Calculated properties

Calculations on c-[C(C(C)(CH2))CHCHC(CH2)CHCH] adsorbed on Ru(0001) with r²SCAN+rVV10//rev-vdW-DF2 (remark: the same calculation in rev-vdW-DF2 missed its lab check) yield a formation energy with CH4(g) and H2(g) as reference states of 8.77 eV.

Calculations on an In atom (bonded to 5 O at 2.10 to 2.20 Å) in a-In2O3 (quenched structure 4, no defects) with r²SCAN with semicore states (remark: such values missed their lab check, which had only other elements; a learned potential made the glass) yield a ¹¹⁵In nuclear quadrupole coupling constant (C_Q) of -169 MHz.

Calculations on polar orthorhombic Hf0.75Zr0.25O2 (space group Pca2₁) (0 GPa, Hf24Zr8O64 quasirandom supercell, single configuration) with PBEsol (remark: not checked against measurements) yield a B_H of 218 GPa and an isotropic aggregate shear modulus, (G_V + G_R)/2 of 111 GPa.

Calculations on one Ru atom adsorbed on 4% biaxially tensile-strained free-standing monolayer h-BN with a single B vacancy (adatom binding site, substrate supercell of 71 atoms) with r²SCAN+rVV10 yield a HOMO level, with the atom-side vacuum level as zero of -4.55 eV and an E_LUMO vs. vacuum level on the side with the atom of -3.64 eV.

Calculations on the (100) crystal face, with Al as the outermost atomic layer, of RuAl (space group Pm-3m) (unreconstructed surface) with r²SCAN+rVV10 on rescaled PBEsol geometries (remark: not checked against measurements) yield a surface energy σ (chemical potentials midway between the pure elements' limits) of 1.53 J/m².

With PBEsol ΔSCF on r²SCAN geometries, we obtain for a S dopant on an O site (SO) in monoclinic HfO2 (space group P2_1/c) (charge 0, on the O site with 3 Hf at 2.04 to 2.14 Å, atom: Hf with 6 O at 2.04 to 2.34 Å and 1 S at 2.37 Å, 2.4 Å from the defect) (remark: such values missed their lab check, which had only other elements; the frozen core may make Hf's shifts 10 to 20% too large) a binding-energy shift of the Hf 4f photoemission peak from its position in the defect-free material of -0.25 eV.

With transition-state theory with Eckart tunneling on r²SCAN-D4//ωB97X-D3(BJ), we obtain for the gas-phase reaction Si(CH3)3(NHSi(CH3)3) + Si(NH2)4 → Si(CH3)3(NHSi(NH2)3) + Si(CH3)3(NH2) (second reactant: a molecular model of an amino group; surface modeled: silicon nitride) (remark: not checked against measurements) a log₁₀ of the second-order rate constant (cm³ molecule⁻¹ s⁻¹) in the infinite-pressure limit at 100 °C of -37.9, a log₁₀ of the second-order rate constant (cm³ molecule⁻¹ s⁻¹) in the infinite-pressure limit at 200 °C of -33.4, a log₁₀ of the second-order rate constant (cm³ molecule⁻¹ s⁻¹) in the infinite-pressure limit at 300 °C of -30.4 and a log₁₀ of the second-order rate constant (cm³ molecule⁻¹ s⁻¹) in the infinite-pressure limit at 400 °C of -28.3.

Calculations on missing N atom near the interface of a Si4O5N2 film on Si(001) (a-Si4O5N2, 1.7 Å from interface 1, 3-Si-bonded site, E_F at Si VBM, chemical potential from the N2 molecule) with r2SCAN (remark: one site in one model; a lower state of another sort isn't counted; not checked against measurements) yield an E^f (q = 0) of 4.91 eV.

Calculations on an O atom (bonded to 3 Ga; 3.63 Å from the defect) at an O vacancy (charge +2; the missing O was bonded to 3 In and 1 Ga; nearest metals Ga at 2.1 Å, In at 2.4 Å, In at 2.6 Å, Ga at 3.2 Å and In at 3.3 Å) in amorphous ternary oxide containing indium and gallium in a mole ratio of 2 to 1 with HSE06 on r²SCAN geometries (remark: such values missed their lab check; a learned potential made the glass) yield an oxygen-17 quadrupolar coupling C_Q of 6.22 MHz.

Calculations on an Sr_Hf + V_O complex at the (100)-plane 180° domain wall in Pca2₁ orthorhombic HfO2 (with the tetragonal pattern reversed and the polar layers in register, charge 0, defect at (0, 0, 0) and (0.25, -0.25, 0.25) of the non-polar parent's cell, 3-fold O site, one defect per 51 Å² of wall) with r²SCAN+rVV10 (remark: not checked against measurements) yield an absolute energy difference between the two domains of 0.009 eV.

Calculations on a Ru dopant on a Ge site (RuGe) in zincblende GeSi (space group F-43m) (ordered crystal model, 1E20/cm3 uncharged defects, 300 K, relaxation-time approx.) with HSE06 (partly with r²SCAN force constants) + T-matrix and Boltzmann transport (remark: the same calculation in r2SCAN missed its lab check; from a small supercell, whose images affect the defect strongly; the real, disordered material conducts heat much less well) yield a frequency up to which the spectral thermal conductivity integrates to 50% of κ_lat of 1.7 THz and a phonon mean free path at 50% cumulative thermal conductivity of 960 nm.

With r²SCAN on r²SCAN+rVV10 geometries, we obtain for a surface O atom (bonded to 2 Si, and to La of the adsorbate; 1.7 Å below the adsorbate-free surface's top heavy atom) beside the adsorbed product of the step La-O-H* + Hf(NMe2)4 → La-O-Hf(NMe2)3* + HNMe2 (earlier: LaCp3 binds at O-H and loses Cp as CpH, then H2O replaces the grafted group's Cp with OH, releasing CpH (twice)) on (101) surface of α-cristobalite SiO2 with a single-silanol density of 4.9 nm⁻² (0.61 nm⁻² coverage) (remark: the product may have lower forms) a ground-state QTAIM charge of O of -1.62 e and a final-state Bader charge of O, including the core-hole charge of -0.92 e.

Calculations on NH3 on clean Ir(111) (adsorbed as the whole molecule, 0.98 per square nanometre) with rev-vdW-DF2 yield a shortest bond from adsorbate N to surface Ir of 2.15 Å.

With r2SCAN, we obtain for a Zn atom (bonded to 4 O; 3.97 Å from the defect) at interstitial H (charge +1; as a hydroxyl; nearest metals Zn at 2.4 Å, Zn at 2.6 Å, Zn at 2.6 Å, In at 2.7 Å and Zn at 2.8 Å) in amorphous ternary oxide containing indium and zinc in a mole ratio of 1 to 2 (remark: not checked against measurements; a learned potential made the glass; without the cell's charged background, about 0.2 eV higher per unit of positive charge; with the core hole its sign may differ) an initial-state contribution to the Zn 1s binding energy shift from the average over Zn atoms in the defect-free film of 0.10 eV and a defect-induced initial-state shift in the Zn 1s binding energy of the same atom of 0.15 eV.

With ωB97X-D3(BJ), we obtain for gaseous GeHF⁺ (doublet, cation of: fluorogermylene) an interatomic distance d(Ge-H) of 1.594 Å, an interatomic distance d(Ge-F) of 1.679 Å and a fluorine–germanium–hydrogen angle of 112 degrees.

With HSE06 on r²SCAN geometries, we obtain for an O atom (bonded to 3 In and 1 Ga at 1.88 to 2.41 Å) in amorphous In-Ga-Zn-O (In:Ga:Zn = 5:1:3) (quenched structure 1, no defects) (remark: such values missed their lab check; a learned potential made the glass) an oxygen-17 quadrupolar coupling C_Q of 3.64 MHz.

Calculations on the Σ59 (7-13)[11-2] symmetric tilt grain boundary in diamond-cubic C with r2SCAN (remark: not checked against measurements; the cut leaves faces that lie above the crystal's plain ones) yield a work of separation (W_sep) of 6.98 J/m².

Calculations on a surface Zr atom (bonded to 6 O, and to O of the adsorbate; 1.7 Å below the adsorbate-free surface's top heavy atom) beside intact adsorbed MeOH on OH-terminated m-ZrO2(-111) (4.5 bridging OH nm⁻²) (0.75 nm⁻² coverage) with r²SCAN ΔSCF on r²SCAN+rVV10 geometries (remark: its lab check passed, but had no case like this; a bond of the surface opens; less sure for a transition metal in a compound) yield a binding energy offset of the zirconium 3d5/2 photoemission peak from the substrate's own peak of 0.05 eV, an initial-state component of the Zr 3d5/2 binding energy shift with respect to the substrate line of -0.04 eV and a relaxation contribution to the Zr 3d5/2 chemical shift with respect to the substrate peak of 0.09 eV.

With PBEsol, we obtain for ZnO:Sr (8.33 cat%), layered hexagonal structure with the layers fixed flat (0 GPa, Zn44Sr4O48 quasirandom supercell, single configuration) (remark: not checked against measurements) a lattice constant a of 3.468 Å and a lattice constant c of 4.569 Å.

Calculations on a Ru dopant on a Mo site (RuMo) in molybdenite (MoS2) (space group P6_3/mmc) with HSE06 yield an emission FWHM at room temperature for electron capture in charge state +1 of 0.25 eV.

With HISS, we obtain for O_i in a-In-Ga-Zn-O (In:Ga:Zn = 2:1:2) (local structure when q = 0: peroxide unit, O–Ga/O–In = 2.05/2.24 Å for one O and 1.91/2.21 Å for the other) (remark: a learned potential made the glass; not checked against measurements, and a related check on crystals missed; a single hole may be bound too weakly; one site in one model) an effective Hubbard correlation energy U of the defect of -0.63 eV.

Calculations on an O vacancy with added N near the interface of amorphous HfO2 on monolayer WSe2 (depth in a-HfO2 = 2.0 Å, relative to interface 1) with HISS (remark: one site in one model; the defect moves or rebonds away from this site; includes a wider rearrangement of the stack; a lower structure may be missing; not checked against measurements) yield a passivation reaction energy (negative if exothermic) exchanging atoms with N2 molecules (Fermi level at mid-gap of monolayer WSe2) of -0.42 eV and a passivation reaction energy (negative if exothermic) from NH3, releasing 3/2 H2 (Fermi level at mid-gap of monolayer WSe2) of 0.80 eV.

Calculations on the gas-phase ion-pair formation e⁻ + SiF3(SMe) → SiF2(SMe)⁺ + F⁻ + e⁻ with r²SCAN-D4//ωB97X-D3(BJ) (remark: not checked against measurements) yield a thermodynamic energy threshold E_thr at 0 K of 11.03 eV.

Calculations on an isolated pair of neutral Mn and Tl atoms (lowest electronic state found, head-on collision, by centre-of-mass energy) with scalar-relativistic CCSD(T) (remark: not checked against measurements) yield a distance of closest approach r_0 at E = 300 eV of 0.889 Å.

Calculations on a N dopant on an O site (NO) in α-Al2O3 (charge 0, spin 1/2, about C2 symmetry, nucleus: Al with 5 O at 1.84 to 2.02 Å and 1 N at 2.02 Å, 2.02 Å from the atom with the most spin, mean of 2 alike) with PBEsol on HSE06 geometries yield a Voronoi atomic spin population ρ of 0.012 electrons.

Calculations on polar orthorhombic Hf0.5Zr0.5O2 (space group Pca2_1) with 6.25% of the cations replaced by Sc and 3.12% of the anions replaced by F (cell relaxed to zero stress, single Hf15Zr15Sc2O62F2 SQS, all units switched together through Pbcm, oxygen penetrating the cation planes) with r2SCAN (remark: not checked against measurements) yield a polarization reversal barrier of 151.7 meV per formula unit, an energy of the switched state referenced to the as-built state, dopants staying on the same sites of 1.0 meV per formula unit and a spontaneous polarization P_s (half the switched charge along c) of 66.7 μC cm⁻².

With DD-r²SCAN, we obtain for the Zn vacancy (VZn) in InGaZnO4 (space group P2/m) (no cation disorder, net spin moment per supercell 1 μB in charge state -1 and 0 μB in charge state -2) (remark: one charge is never the lowest (negative U); the carrier changes its orbital on the way; such barriers missed their lab check, and real ones can be far lower) a classical barrier for electron capture at charge state -1 (configuration-coordinate diagram) of 0.22 eV, an electron capture barrier from Marcus theory (initial charge state -1) of 0.30 eV and an activation barrier for capture of a hole at charge -2, Marcus model of 0.09 eV.

Calculations on MgNi2Sn (space group Fm-3m) with LAK (remark: not checked against measurements) yield a ρλ at constant λ of 8.24 ×10⁻¹⁶ Ω m².

With ωB97M(2)//PBE0-D3(BJ), we obtain for the gas-phase reaction Ru(hfac)2(CO)2 → Ru(hfac)2(CO) + CO (hfac: hexafluoroacetylacetonate) (remark: the same calculation in ωB97M-V missed its lab check) a reaction enthalpy Δ_rH at T = 298 K of 180.4 kJ mol⁻¹.

Calculations on the gas-phase reaction AsMe2(OMe) → AsMe2 + OMe with ωB97M(2)//PBE0-D3(BJ) (remark: not checked against measurements) yield a BDE at 298 K of 306.2 kJ mol⁻¹.

Calculations on HN(CH3)2* on Si-terminated NiSi2(111) with detailed balance with unit sticking on optB88-vdW//rev-vdW-DF2 (remark: the same calculation in rev-vdW-DF2 missed its lab check on binding energies) yield a desorption rate constant at 200 °C, log10(k/s⁻¹) of 5.5, a desorption rate constant at 300 °C, log10(k/s⁻¹) of 7.4 and a desorption rate constant at 400 °C, log10(k/s⁻¹) of 8.8.

Calculations on the reaction Ta(NH)Cl5* → Ta(HCl)NCl4* on N-terminated ε-TaN(10-11) with harmonic transition-state theory on rev-vdW-DF2 (remark: this method missed its lab check on barriers; the path may rise further; only an estimate, as no saddle converged) yield a log₁₀ of the forward rate constant k_f (s⁻¹) at 200 °C of 3.8, a log₁₀ of the forward rate constant k_f (s⁻¹) at 300 °C of 6.0, a log₁₀ of the forward rate constant k_f (s⁻¹) at 400 °C of 7.5 and a 300 °C reverse rate constant, log10(k/s⁻¹) of 13.1.